Relaxed structures from a DFT study of Cl on As's site in InAl3As4 (P-43m)

They can include metastable forms and reference structures, such as a clean host or a free molecule. Learned potentials proposed many of the starting structures, and made any amorphous part.

A periodic cell (Al18As23ClIn6, charge +2), relaxed in r2SCAN:
48
Lattice="-5.7807 -5.7807 5.7807 -5.7807 5.7807 5.7807 -5.7807 0 -11.5614" pbc="T T T"
As -7.297 -1.509 -10.017
As -7.28 1.484 -7.281
Al -8.58 -2.77 -5.887
In -5.776 0.002 -5.755
Al -8.676 2.878 -5.771
Cl -10.101 -4.131 -4.335
As -7.291 -1.515 -4.256
As -10.055 1.497 -4.279
Al -8.666 0.017 -2.892
Al -2.899 -0.008 -2.894
Al -11.547 2.878 -2.898
Al -5.762 2.876 -2.87
Al -11.677 -2.766 -2.802
As -7.279 -4.252 -1.506
As -15.796 -1.509 -1.518
As -10.03 -1.522 -1.524
As -4.276 -1.503 -1.507
As -13.062 1.489 -1.5
As -7.283 1.505 -1.505
As -10.08 4.256 -1.478
Al -8.68 -2.902 0.02
In -11.522 0.006 -0.01
In -5.788 -0.009 -0.01
Al -8.643 2.879 0.02
As -10.058 -4.28 1.512
As -13.026 -1.526 1.466
As -7.288 -1.507 1.495
As -10.038 1.494 1.5
As -4.291 1.501 1.498
As -7.278 4.295 1.506
Al -5.78 -2.887 2.861
Al -8.656 -0.005 2.891
Al -2.913 0.021 2.884
Al -11.528 2.878 2.875
Al -5.789 2.888 2.876
Al -14.232 -0.214 3.095
As -7.302 -4.234 4.263
As -10.048 -1.5 4.27
As -4.304 -1.491 4.266
As -7.286 1.518 4.272
In -5.956 5.616 5.602
Al -8.704 -2.889 5.789
In -11.544 -0.011 5.779
In -5.787 0.03 5.768
Al -8.679 2.889 5.767
As -7.297 -1.483 7.254
As -10.059 1.513 7.275
Al -8.677 0.023 8.651

A periodic cell (Al18As23ClIn6), relaxed in r2SCAN:
48
Lattice="-5.7807 -5.7807 5.7807 -5.7807 5.7807 5.7807 -5.7807 0 -11.5614" pbc="T T T"
As -7.161 1.457 -7.365
As -10.042 4.203 -7.297
Al -8.568 -2.553 -5.948
Al -8.607 2.802 -5.863
In -5.635 0.015 -5.774
In -10.987 5.53 -5.219
Cl -10.241 -3.259 -4.475
As -7.232 -1.404 -4.28
As -10.064 1.51 -4.287
Al -5.839 -2.924 -2.898
Al -8.668 0.049 -2.882
Al -5.725 2.816 -2.865
Al -11.721 -2.559 -2.778
Al -2.755 -0.012 -2.758
Al -11.658 2.806 -2.849
As -7.489 -4.385 -1.715
As -4.292 -1.54 -1.521
As -7.254 1.473 -1.457
As -10.096 4.124 -1.468
As -10.045 -1.426 -1.445
As -13.197 1.468 -1.432
Al -8.664 -2.948 -0.041
In -5.749 -0.057 0.036
Al -8.66 2.841 0.043
In -11.614 0.011 0.069
As -13.008 -1.661 1.475
As -7.295 -1.566 1.5
As -10.079 1.487 1.535
As -4.259 1.528 1.469
As -7.283 4.269 1.506
As -9.936 -4.314 1.57
Al -14.72 -0.301 2.612
Al -2.844 0.028 2.777
Al -5.824 -2.959 2.938
Al -8.687 -0.05 2.872
Al -5.786 2.874 2.874
As -4.3 -1.386 4.141
As -7.311 1.488 4.232
As -10.031 -1.546 4.278
As -7.033 -4.435 4.533
In -11.663 -0.022 5.66
Al -8.598 -2.935 5.756
In -5.785 0.036 5.751
Al -8.699 2.855 5.755
As -10.168 1.495 7.219
As -7.388 -1.367 7.263
As -7.298 4.203 7.27
Al -8.826 0.031 8.659

A periodic cell (Al18As23ClIn6, charge -2), relaxed in r2SCAN with forces of up to 0.19 eV/Å left:
48
Lattice="-5.7807 -5.7807 5.7807 -5.7807 5.7807 5.7807 -5.7807 0 -11.5614" pbc="T T T"
As -7.08 -1.26 -10.169
As -7.374 1.515 -7.258
Al -8.985 -3.097 -6.037
In -5.882 -0.076 -5.798
Al -8.758 2.939 -5.8
In -11.282 -4.641 -5.493
As -7.443 -1.681 -4.381
As -10.06 1.498 -4.28
Cl -9.355 -4.591 -3.451
Al -11.857 -3.083 -3.215
Al -11.562 2.942 -2.969
Al -8.721 -0.108 -2.946
Al -2.87 -0.02 -2.906
Al -5.758 2.799 -2.929
Al -14.508 0.053 -2.796
As -10.182 -1.675 -1.688
As -4.277 -1.507 -1.526
As -7.309 1.434 -1.548
As -12.997 1.534 -1.549
As -10.035 4.16 -1.405
As -15.959 -1.278 -1.301
Al -8.737 -2.931 -0.085
In -11.53 -0.058 -0.091
In -5.757 0.027 -0.001
Al -8.636 2.802 0.05
As -7.381 -1.457 1.411
As -10.068 -4.363 1.453
As -12.982 -1.592 1.481
As -10.081 1.456 1.503
As -4.282 1.584 1.495
As -7.235 4.253 1.522
Al -5.888 -2.802 2.829
Al -2.862 0.031 2.803
Al -8.685 0.016 2.9
Al -11.609 2.862 2.869
Al -5.717 2.975 3.009
Al -14.023 -0.349 3.312
As -4.35 -1.383 4.135
As -7.341 -4.219 4.203
As -10.111 -1.492 4.233
As -7.301 1.545 4.28
As -12.855 1.462 4.491
Al -8.714 -2.848 5.705
In -5.811 0.022 5.777
Al -8.558 3.022 5.826
In -11.356 0.005 5.973
As -7.466 -1.376 7.235
As -9.973 1.662 7.378

A periodic cell (Al18As23ClIn6, charge -1, atomic moments summing to 0.5 μB), relaxed in r2SCAN:
48
Lattice="-5.7807 -5.7807 5.7807 -5.7807 5.7807 5.7807 -5.7807 0 -11.5614" pbc="T T T"
As -7.176 1.45 -7.373
Al -8.552 -2.554 -5.947
Al -8.617 2.807 -5.863
In -5.631 0.001 -5.808
Cl -10.275 -3.154 -4.49
As -7.213 -1.409 -4.275
As -10.064 1.505 -4.285
Al -8.669 0.039 -2.884
Al -11.653 2.812 -2.851
Al -5.736 2.824 -2.887
Al -11.73 -2.556 -2.769
Al -2.767 0.004 -2.786
As -7.447 -4.383 -1.682
As -4.276 -1.536 -1.525
As -7.254 1.474 -1.469
As -10.07 4.128 -1.495
As -10.047 -1.424 -1.433
As -13.185 1.459 -1.421
Al -8.649 -2.945 -0.043
In -5.758 -0.069 0.015
Al -8.665 2.844 0.034
In -11.618 0.003 0.098
In -16.788 -0.154 0.515
As -9.957 -4.311 1.541
As -13.044 -1.646 1.496
As -7.297 -1.556 1.505
As -10.065 1.486 1.546
As -4.275 1.514 1.45
As -7.275 4.268 1.493
Al -14.741 -0.182 2.601
Al -2.847 0.017 2.753
Al -5.827 -2.946 2.947
Al -8.69 -0.05 2.887
Al -11.601 2.846 2.909
Al -5.789 2.86 2.86
As -4.295 -1.376 4.146
As -7.318 1.491 4.243
As -10.046 -1.545 4.28
As -4.284 4.171 4.255
As -7.071 -4.423 4.505
Al -8.616 -2.941 5.741
In -11.626 0.021 5.686
In -5.791 0.032 5.759
Al -8.697 2.861 5.778
As -7.408 -1.364 7.267
As -10.135 1.515 7.27
As -7.289 4.197 7.262
Al -8.832 0.019 8.694

A periodic cell (Al18As23ClIn6, charge +1, atomic moments summing to 0.4 μB), relaxed in r2SCAN:
48
Lattice="-5.7807 -5.7807 5.7807 -5.7807 5.7807 5.7807 -5.7807 0 -11.5614" pbc="T T T"
As -7.222 1.482 -7.313
Al -8.581 -2.662 -5.908
In -5.709 0 -5.77
Al -8.627 2.851 -5.788
In -11.539 5.598 -5.765
Cl -10.202 -3.704 -4.435
As -7.262 -1.464 -4.262
As -10.054 1.507 -4.278
As -13.096 4.229 -4.23
Al -8.661 0.034 -2.882
Al -5.726 2.836 -2.869
Al -11.572 2.855 -2.86
Al -11.686 -2.664 -2.801
Al -2.845 -0.024 -2.849
As -7.37 -4.343 -1.598
As -15.776 -1.551 -1.529
As -10.03 -1.477 -1.486
As -4.286 -1.526 -1.515
As -13.109 1.489 -1.462
As -7.265 1.495 -1.481
As -10.064 4.183 -1.45
Al -8.659 -2.935 -0.016
In -11.56 0.001 0.034
In -5.773 -0.033 0.007
Al -8.649 2.847 0.048
As -9.993 -4.307 1.528
As -12.99 -1.602 1.488
As -7.293 -1.535 1.496
As -10.055 1.48 1.533
As -4.279 1.509 1.488
As -7.272 4.278 1.509
Al -5.796 -2.912 2.885
Al -14.463 -0.233 2.861
Al -8.666 -0.03 2.893
Al -2.887 0.036 2.856
Al -11.577 2.854 2.889
Al -5.785 2.883 2.879
As -4.306 -1.441 4.216
As -10.038 -1.524 4.281
As -7.295 1.51 4.261
As -7.214 -4.312 4.356
In -11.594 -0.015 5.73
Al -8.666 -2.903 5.784
In -5.783 0.039 5.765
Al -8.693 2.874 5.765
As -7.332 -1.427 7.257
As -10.104 1.5 7.258
Al -8.722 0.04 8.656

A periodic cell (Al18As23ClIn6, charge +2), relaxed in r2SCAN:
48
Lattice="-5.7807 -5.7807 5.7807 -5.7807 5.7807 5.7807 -5.7807 0 -11.5614" pbc="T T T"
As -7.316 -1.503 -9.981
As -7.295 1.492 -7.241
Al -8.546 -2.737 -5.886
In -11.582 0.039 -5.758
In -5.782 0.015 -5.721
Al -8.684 2.893 -5.736
Cl -10.1 -4.199 -4.212
As -7.297 -1.503 -4.219
As -10.066 1.508 -4.25
Al -8.681 0.03 -2.859
Al -2.915 0.007 -2.863
Al -11.552 2.893 -2.869
Al -11.672 -2.78 -2.762
Al -5.79 2.897 -2.838
As -7.293 -4.242 -1.473
As -15.806 -1.503 -1.489
As -10.042 -1.508 -1.486
As -4.288 -1.491 -1.474
As -13.062 1.492 -1.479
As -7.299 1.516 -1.471
As -10.089 4.281 -1.456
In -11.534 0.011 0.028
In -5.803 0 0.023
Al -8.661 2.896 0.044
Al -8.688 -2.89 0.053
As -10.075 -4.259 1.547
As -13.058 -1.496 1.506
As -7.301 -1.496 1.532
As -10.05 1.507 1.53
As -4.304 1.513 1.529
As -7.297 4.304 1.538
Al -5.79 -2.882 2.892
Al -8.672 0.007 2.925
Al -2.927 0.034 2.919
Al -11.539 2.886 2.913
Al -5.805 2.897 2.907
Al -14.309 -0.131 3.073
As -7.315 -4.223 4.298
As -10.065 -1.49 4.302
As -4.318 -1.486 4.302
As -7.3 1.527 4.306
In -5.981 5.608 5.626
Al -8.716 -2.876 5.822
In -11.565 -0.003 5.808
Al -8.696 2.896 5.8
As -7.295 -1.489 7.292
As -10.072 1.516 7.306
Al -8.685 0.025 8.677

A periodic cell (Al18As23ClIn6, charge +1, atomic moments summing to 0.3 μB), relaxed in r2SCAN:
48
Lattice="-5.7807 -5.7807 5.7807 -5.7807 5.7807 5.7807 -5.7807 0 -11.5614" pbc="T T T"
As -7.375 1.409 -7.233
Al -8.581 -2.847 -5.853
In -5.792 -0.027 -5.766
Al -8.694 2.876 -5.774
Cl -9.803 -4.414 -4.422
As -7.317 -1.514 -4.254
As -10.096 1.515 -4.269
Al -5.787 -2.891 -2.89
Al -8.711 0.017 -2.901
Al -2.933 -0.004 -2.895
Al -11.574 2.895 -2.886
Al -5.814 2.882 -2.88
Al -12.216 -2.318 -2.31
As -7.307 -4.258 -1.51
As -10.037 -1.54 -1.541
As -4.307 -1.496 -1.498
As -13.059 1.492 -1.519
As -7.324 1.505 -1.507
As -10.075 4.309 -1.539
Al -8.713 -2.909 0.012
In -11.534 -0.022 -0.023
In -5.838 -0.011 -0.005
Al -8.688 2.911 -0.011
As -10.096 -4.281 1.51
As -13.06 -1.519 1.477
As -7.342 -1.504 1.504
As -10.08 1.528 1.491
As -4.338 1.482 1.516
As -7.313 4.298 1.498
As -1.561 -1.515 1.551
Al -5.835 -2.882 2.876
Al -14.345 -0.066 2.922
Al -8.708 0.018 2.886
Al -2.976 -0.026 2.914
Al -5.835 2.889 2.881
As -7.347 -4.24 4.277
As -4.342 -1.55 4.315
As -10.095 -1.502 4.259
As -7.322 1.513 4.283
As -4.27 4.258 4.254
In -6 5.585 5.592
Al -8.766 -2.9 5.788
In -11.581 0.001 5.773
In -5.809 0.021 5.784
Al -8.722 2.884 5.78
As -7.385 -1.461 7.208
As -10.114 1.526 7.294
Al -8.703 0.021 8.651

A periodic cell (Al18As23ClIn6, charge +1, atomic moments summing to 0.4 μB), relaxed in r2SCAN with forces of up to 0.12 eV/Å left:
48
Lattice="-5.7807 -5.7807 5.7807 -5.7807 5.7807 5.7807 -5.7807 0 -11.5614" pbc="T T T"
As -7.315 -1.5 -10.008
As -7.361 1.505 -7.263
Al -8.478 -2.835 -5.923
In -5.781 0.025 -5.823
Al -8.704 2.882 -5.77
Cl -9.485 -4.6 -4.602
As -7.267 -1.502 -4.292
As -10.068 1.487 -4.296
Al -11.736 -2.909 -2.961
Al -8.697 -0.017 -2.913
Al -2.886 -0.007 -2.92
Al -5.752 2.845 -2.91
Al -11.511 2.898 -2.935
As -10.087 -1.589 -1.615
As -12.988 1.487 -1.587
As -10.037 4.33 -1.57
As -7.266 -4.247 -1.539
As -15.826 -1.481 -1.514
As -4.271 -1.492 -1.527
As -7.296 1.491 -1.542
In -11.494 -0.032 -0.069
Al -8.701 -2.892 -0.043
In -5.802 -0.007 -0.026
Al -8.656 2.911 -0.046
As -12.974 -1.569 1.434
As -10.038 -4.295 1.475
As -7.321 -1.499 1.471
As -10.045 1.517 1.45
As -4.306 1.49 1.5
As -7.276 4.283 1.48
Al -5.813 -2.861 2.856
Al -14.227 -0.116 2.904
Al -8.682 0.016 2.864
Al -2.943 0.008 2.923
Al -11.525 2.89 2.851
Al -5.788 2.896 2.875
As -10.068 -1.504 4.242
As -7.33 -4.21 4.256
As -4.31 -1.545 4.31
As -7.29 1.513 4.258
In -5.976 5.666 5.636
Al -8.729 -2.863 5.793
In -11.556 0.002 5.753
In -5.821 -0.004 5.786
Al -8.676 2.903 5.756
As -7.394 -1.44 7.273
As -10.101 1.559 7.255
Al -8.727 0.074 8.635

A periodic cell (Al18As23ClIn6), relaxed in r2SCAN:
48
Lattice="-5.7807 -5.7807 5.7807 -5.7807 5.7807 5.7807 -5.7807 0 -11.5614" pbc="T T T"
As -10.158 -1.62 -7.158
As -7.446 1.471 -7.242
As -10.263 4.512 -6.995
Al -8.365 -2.804 -5.943
In -5.744 0.08 -5.85
Al -8.777 2.938 -5.786
In -11.807 -5.229 -5.196
Cl -9.029 -4.472 -4.432
As -7.176 -1.468 -4.309
As -10.056 1.466 -4.29
Al -11.861 -3.186 -3.17
Al -11.525 2.9 -2.969
Al -8.702 -0.087 -2.932
Al -2.884 -0.058 -2.873
Al -5.747 2.775 -2.902
As -10.122 -1.757 -1.748
As -12.948 1.459 -1.606
As -10.021 4.318 -1.58
As -7.183 -4.291 -1.465
As -4.292 -1.524 -1.485
As -7.314 1.433 -1.525
Al -8.69 -2.921 -0.072
In -11.483 -0.144 -0.143
In -5.795 0.003 0.047
Al -8.662 2.877 -0.035
As -12.941 -1.647 1.434
As -10.06 1.439 1.421
As -9.99 -4.318 1.486
As -7.325 -1.533 1.485
As -7.287 4.232 1.524
As -1.581 -1.509 1.565
As -4.33 1.517 1.599
Al -5.875 -2.941 2.922
Al -8.69 -0.022 2.879
Al -11.509 2.853 2.854
Al -14.09 -0.183 2.974
Al -3.019 -0.095 2.987
Al -5.788 2.966 3.045
As -7.376 -4.291 4.306
As -10.123 -1.515 4.253
As -7.322 1.476 4.307
Al -8.778 -2.886 5.774
Al -8.691 2.878 5.809
In -11.528 -0.029 5.858
In -5.876 -0.035 5.871
As -7.482 -1.477 7.321
As -10.084 1.521 7.344
Al -8.801 -0.004 8.788

A periodic cell (Al18As23ClIn6, charge -2), relaxed in r2SCAN with forces of up to 0.29 eV/Å left:
48
Lattice="-5.7807 -5.7807 5.7807 -5.7807 5.7807 5.7807 -5.7807 0 -11.5614" pbc="T T T"
As -7.409 1.528 -7.291
Al -9.013 -3.077 -6.104
In -5.894 -0.025 -5.832
Al -8.787 2.937 -5.824
In -11.283 -4.663 -5.518
As -7.449 -1.624 -4.446
As -10.099 1.503 -4.308
Cl -8.887 -4.57 -3.941
Al -11.815 -3.128 -3.215
Al -5.873 -2.906 -2.963
Al -8.735 -0.095 -2.99
Al -11.603 2.956 -3.012
Al -2.886 -0.034 -2.917
Al -5.742 2.766 -2.939
As -10.169 -1.694 -1.729
As -4.321 -1.511 -1.559
As -7.34 1.443 -1.573
As -13.021 1.529 -1.597
As -10.067 4.249 -1.509
As -15.975 -1.27 -1.332
Al -8.748 -2.926 -0.099
In -11.564 -0.082 -0.136
In -5.79 0.033 -0.025
Al -8.688 2.85 -0.024
As -1.343 -1.266 1.34
As -10.056 -4.371 1.433
As -12.951 -1.668 1.446
As -7.395 -1.459 1.393
As -10.119 1.476 1.436
As -4.31 1.603 1.455
As -7.271 4.247 1.49
Al -5.9 -2.818 2.812
Al -8.716 0.039 2.847
Al -2.882 0.05 2.751
Al -5.744 2.978 2.98
Al -14.011 -0.332 3.202
As -4.366 -1.359 4.078
As -7.365 -4.225 4.197
As -10.135 -1.468 4.197
As -7.332 1.549 4.246
As -12.905 1.466 4.453
Al -8.741 -2.831 5.666
In -5.835 0.021 5.735
Al -8.605 3.013 5.791
In -11.411 0.006 5.939
As -7.435 -1.426 7.206
As -9.994 1.634 7.342
Al -8.722 0.024 8.713

A periodic cell (Al18As23ClIn6, charge -2), relaxed in r2SCAN with forces of up to 0.15 eV/Å left:
48
Lattice="-5.7807 -5.7807 5.7807 -5.7807 5.7807 5.7807 -5.7807 0 -11.5614" pbc="T T T"
As -7.249 1.431 -7.343
As -9.916 -1.63 -7.221
In -5.662 -0.074 -5.857
Al -8.66 2.805 -5.869
Al -8.391 -3.333 -5.408
Cl -10.646 -3.029 -4.464
As -7.225 -1.456 -4.281
As -10.073 1.476 -4.329
Al -8.668 0.009 -2.926
Al -5.787 2.84 -2.912
Al -11.56 2.882 -2.912
Al -5.809 -2.858 -2.847
Al -2.783 0.022 -2.786
Al -11.877 -2.524 -2.696
As -9.96 4.332 -1.703
As -7.412 -4.313 -1.648
As -13.032 1.447 -1.581
As -10.025 -1.476 -1.462
As -4.252 -1.509 -1.486
As -7.297 1.482 -1.483
Al -8.742 2.929 -0.062
Al -8.655 -2.949 -0.006
In -11.569 -0.009 0.007
In -5.798 -0.047 0.023
In -16.871 -0.119 0.507
As -13.04 -1.618 1.414
As -10.009 -4.332 1.536
As -7.316 -1.538 1.541
As -10.105 1.542 1.505
As -4.293 1.467 1.513
As -7.32 4.256 1.496
Al -14.481 0.315 2.072
Al -2.907 -0.097 2.862
Al -8.723 -0.003 2.867
Al -5.809 2.868 2.873
Al -5.799 -2.879 3.003
As -4.309 4.225 4.249
As -10.076 -1.544 4.269
As -7.305 1.461 4.26
As -7.103 -4.39 4.494
In -5.749 -0.091 5.717
In -11.675 -0.007 5.695
Al -8.658 -2.94 5.786
Al -8.691 2.843 5.787
As -10.212 1.544 7.242
As -7.509 -1.316 7.268
As -7.312 4.206 7.252
Al -8.858 0.09 8.674

A periodic cell (Al18As23ClIn6), relaxed in r2SCAN:
48
Lattice="-5.7807 -5.7807 5.7807 -5.7807 5.7807 5.7807 -5.7807 0 -11.5614" pbc="T T T"
As -7.005 -1.224 -10.247
As -7.401 1.484 -7.164
Al -8.95 -3.153 -6.058
In -10.978 -5.191 -6.028
In -11.468 -0.003 -5.856
In -5.923 -0.114 -5.708
Al -8.752 2.938 -5.738
As -12.943 -1.584 -4.36
As -7.521 -1.721 -4.331
As -10.067 1.505 -4.265
As -4.37 1.463 -4.284
Cl -10.207 -4.432 -3.249
Al -14.345 -0.058 -2.987
Al -11.568 2.979 -2.987
Al -5.846 -2.888 -2.884
Al -8.712 -0.051 -2.915
Al -2.897 -0.007 -2.917
Al -5.818 2.909 -2.892
Al -11.729 -2.785 -2.583
As -13.015 1.513 -1.634
As -4.277 -1.508 -1.53
As -7.307 1.476 -1.537
As -7.239 -4.264 -1.373
As -10.094 -1.443 -1.402
As -10.108 4.169 -1.372
In -5.756 0.018 -0.034
In -11.602 0.116 0.042
Al -8.729 -2.899 0.052
Al -8.652 2.818 0.052
As -7.312 -1.461 1.458
As -13.127 -1.424 1.532
As -4.257 1.536 1.461
As -7.259 4.282 1.485
As -10.063 1.513 1.581
Al -5.796 -2.851 2.791
Al -2.799 0.029 2.762
Al -8.658 0.002 2.92
Al -5.76 2.904 2.88
Al -14.343 -0.156 3.261
As -4.246 -1.452 4.097
As -7.268 -4.264 4.176
As -10.046 -1.514 4.268
As -7.251 1.517 4.278
Al -8.632 -2.927 5.713
In -11.446 0.017 5.841
Al -8.526 3.025 5.776
As -9.929 1.57 7.268
As -10.008 -1.478 9.99

A periodic cell (Al18As23ClIn6, charge -1, atomic moments summing to 0.4 μB), relaxed in r2SCAN with forces of up to 0.21 eV/Å left:
48
Lattice="-5.7807 -5.7807 5.7807 -5.7807 5.7807 5.7807 -5.7807 0 -11.5614" pbc="T T T"
As -7.103 -1.26 -10.153
As -7.357 1.518 -7.281
Al -8.946 -3.04 -5.966
In -5.879 -0.066 -5.802
Al -8.734 2.952 -5.79
In -11.329 -4.89 -5.596
As -7.435 -1.651 -4.36
As -10.063 1.511 -4.284
Cl -9.433 -4.603 -3.501
Al -11.763 -3.027 -3.148
Al -11.558 2.956 -2.951
Al -8.713 -0.073 -2.937
Al -2.896 -0.024 -2.924
Al -5.753 2.81 -2.921
Al -14.473 0.037 -2.83
As -10.156 -1.636 -1.662
As -4.289 -1.501 -1.526
As -13.028 1.538 -1.533
As -7.305 1.452 -1.542
As -10.038 4.168 -1.395
As -15.927 -1.286 -1.336
Al -8.73 -2.925 -0.067
In -11.537 -0.038 -0.075
In -5.768 0.029 0.001
Al -8.636 2.805 0.056
As -10.082 -4.352 1.446
As -7.367 -1.464 1.423
As -12.981 -1.575 1.492
As -10.074 1.458 1.512
As -4.292 1.58 1.508
As -7.243 4.267 1.514
Al -5.877 -2.826 2.825
Al -2.882 0.027 2.824
Al -8.679 0.01 2.906
Al -11.603 2.863 2.872
Al -5.741 2.985 2.993
Al -14.051 -0.329 3.304
As -7.369 -4.226 4.178
As -10.103 -1.494 4.244
As -4.351 -1.42 4.162
As -7.297 1.55 4.281
As -12.881 1.474 4.47
Al -8.719 -2.862 5.71
In -5.803 0.03 5.77
Al -8.571 3.026 5.805
In -11.376 0.013 5.947
As -7.409 -1.422 7.224
As -9.963 1.643 7.359

A periodic cell (Al36As47ClIn12, charge +2), relaxed in r2SCAN:
96
Lattice="5.7807 11.5614 5.7807 5.7807 5.7807 -11.5614 -5.7807 11.5614 -5.7807" pbc="T T T"
As 1.464 15.818 -13.03
Al 2.899 14.433 -11.531
In -0.005 17.363 -11.515
Al 2.872 20.219 -11.534
As 4.265 10.08 -10.1
As -1.512 15.828 -10.058
As 4.28 15.838 -10.054
As 4.274 21.611 -10.069
As 1.491 13.059 -10.047
As 1.51 18.845 -10.031
Al 2.884 11.566 -8.662
Al 0.001 14.461 -8.665
Al 5.786 14.454 -8.666
Al 2.892 17.326 -8.66
Al 5.77 20.227 -8.672
Al 2.886 23.102 -8.675
Al 5.793 25.974 -8.679
Al 5.662 8.801 -8.584
As 4.281 7.266 -7.3
As 1.506 10.048 -7.295
As 7.304 10.045 -7.3
As -1.518 13.048 -7.282
As 4.274 13.07 -7.298
As 1.499 15.832 -7.274
As 7.283 15.846 -7.28
As 4.262 18.85 -7.295
As 1.501 21.615 -7.283
As 7.274 21.617 -7.289
As 4.265 24.629 -7.306
Al -2.807 14.575 -5.894
Al 2.897 8.68 -5.781
In 0.048 11.584 -5.788
In 5.773 11.57 -5.787
Al 8.65 14.435 -5.787
Al 2.902 14.453 -5.783
In 5.766 17.349 -5.787
In -0.003 17.352 -5.792
Al 2.884 20.227 -5.785
Al 8.63 20.232 -5.773
In 5.769 23.127 -5.788
As 1.517 7.277 -4.292
As -1.465 10.036 -4.32
As 4.29 10.052 -4.285
As 1.534 13.064 -4.273
As 7.289 13.054 -4.273
Cl -4.316 13.203 -4.328
As -1.515 15.826 -4.261
As 4.281 15.834 -4.283
As 1.51 18.835 -4.275
As 7.271 18.852 -4.269
As 4.269 21.617 -4.283
As 10.053 15.826 -4.245
Al 2.901 5.783 -2.898
Al 0.033 8.651 -2.885
Al 5.781 8.673 -2.881
Al 2.904 11.545 -2.891
Al 0.03 14.439 -2.911
Al 5.778 14.446 -2.899
Al 2.89 17.322 -2.897
Al 8.641 17.347 -2.896
Al -0.004 20.217 -2.914
Al 5.765 20.236 -2.89
Al 2.887 23.128 -2.923
Al -2.665 11.32 -2.669
As 1.466 4.296 -1.516
As -1.524 7.303 -1.526
As 4.266 7.29 -1.51
As 1.511 10.055 -1.505
As -1.511 13.094 -1.514
As 4.269 13.069 -1.521
As 1.497 15.83 -1.51
As 7.282 15.836 -1.514
As 4.259 18.849 -1.517
As -1.506 18.856 -1.509
As 1.539 21.606 -1.511
In -0.002 5.838 -0.006
Al 2.898 8.672 0.003
In 0.013 11.549 0.009
In 5.777 11.568 -0.017
Al 2.891 14.446 -0.013
Al 8.673 14.455 -0.016
In -0.008 17.334 -0.011
In 5.775 17.345 -0.015
Al 2.884 20.193 0.012
As 1.512 7.299 1.51
As 4.284 10.066 1.499
As 1.5 13.079 1.498
As 7.293 13.071 1.49
As 4.275 15.836 1.489
As 1.509 18.825 1.508
Al 5.79 14.452 2.848
Al 2.888 5.799 2.884
Al 2.869 11.549 2.866
Al 2.894 17.319 2.892
As 4.246 13.119 4.244
In 5.588 11.397 5.585

A periodic cell (Al36As47ClIn12), relaxed in r2SCAN:
96
Lattice="5.7807 11.5614 5.7807 5.7807 5.7807 -11.5614 -5.7807 11.5614 -5.7807" pbc="T T T"
As 1.458 15.733 -13.028
In 0.022 17.343 -11.581
Al 2.884 20.177 -11.616
Al 2.887 14.43 -11.531
As 4.161 10.181 -10.094
As -1.508 15.848 -10.088
As 4.282 15.853 -10.075
As 1.511 18.842 -10.061
As 4.28 21.557 -10.093
As 1.444 13.094 -10.039
Al 2.812 11.623 -8.653
Al -0.044 14.477 -8.654
Al 5.794 14.491 -8.669
Al 2.893 17.332 -8.672
Al 0.006 20.237 -8.681
Al 5.801 20.2 -8.682
Al 2.89 23.054 -8.686
Al 5.617 9.013 -8.561
Al 5.722 25.923 -8.626
As 4.329 7.31 -7.341
As 1.476 10.067 -7.291
As 4.262 13.101 -7.301
As 1.495 15.842 -7.285
As 7.311 15.848 -7.271
As 4.275 18.842 -7.287
As 1.502 21.595 -7.273
As 7.322 21.561 -7.283
As 4.253 24.526 -7.259
As 7.295 10.144 -7.227
As -1.564 13.093 -7.236
Al -2.784 14.793 -5.942
Al 2.909 8.697 -5.823
In -0.022 11.565 -5.761
Al 2.881 14.456 -5.776
Al 8.692 14.461 -5.769
In 5.789 17.345 -5.773
In 0.051 17.422 -5.797
Al 8.751 20.15 -5.811
Al 2.912 20.229 -5.765
In 5.814 23.061 -5.769
Al 2.894 25.97 -5.776
In 5.763 11.64 -5.735
In -5.177 11.328 -5.179
Cl -4.455 14.103 -4.459
As 1.525 7.312 -4.337
As -1.465 9.95 -4.324
As 4.278 10.063 -4.285
As 1.5 13.062 -4.271
As 4.29 15.815 -4.282
As -1.443 15.926 -4.27
As 7.317 18.84 -4.274
As 7.319 13.078 -4.242
As 10.072 15.803 -4.244
As 1.541 18.86 -4.243
As 4.29 21.604 -4.247
Al -3.151 11.293 -3.153
Al 2.912 5.843 -2.969
Al 0.033 8.65 -2.893
Al 2.889 11.553 -2.887
Al -0.055 14.397 -2.897
Al 5.796 14.448 -2.871
Al 2.878 17.274 -2.892
Al 8.693 17.324 -2.9
Al 0.012 20.241 -2.87
Al 5.787 20.189 -2.888
Al 2.882 23.104 -2.872
As -1.707 12.971 -1.706
As 1.471 4.402 -1.622
As -1.523 7.301 -1.525
As 4.264 7.319 -1.519
As 1.491 10.07 -1.498
As 4.278 13.06 -1.506
As 1.471 15.776 -1.503
As 7.318 15.823 -1.493
As 4.304 18.748 -1.528
As -1.491 18.858 -1.491
As 1.539 21.585 -1.493
In -0.076 11.615 -0.077
Al 2.935 20.143 -0.059
In -0.006 5.834 -0.009
Al 2.897 8.709 0.014
In 5.792 11.562 0.008
Al 2.88 14.418 0.019
In 0.006 17.321 0.004
In 5.793 17.28 0.03
As 1.511 7.314 1.509
As 4.292 10.069 1.531
As 1.523 13.013 1.522
As 7.289 13.058 1.534
As 4.279 15.781 1.539
As 1.51 18.834 1.509
Al 2.899 5.826 2.897
Al 2.89 17.311 2.89
Al 3.003 11.595 3.004
Al 5.753 14.37 2.968
As 4.53 12.896 4.526
